orthorhombic BaGa2In2Mg4Sr [Amm2] by MS0 -> average DOS within approximately ±0.4 eV of the Fermi level 0.496 states/eV per atom